DFT results

Task: estimate the PBEsol on rescaled r²SCAN geometries result for the Zr-H pair (Zr on Cu's site and interstitial H) in Cu (Fm-3m) (108-site supercell, 4.07 Å apart, sharing 1 host neighbour, H beside 6 Cu) (remark: not checked against measurements).
Answer: binding energy E_b (positive values indicate an attractive interaction) 0.016 eV

Task: estimate the RPBE on rescaled r²SCAN geometries result for the Si_Al + H_i defect complex in Al (Fm3̄m, cubic) (108-site supercell) (remark: not checked against measurements; takes r2SCAN's k-mesh correction, which is too large for this functional).
Answer: binding energy (most stable structure identified, positive for attraction and negative for repulsion) 0.003 eV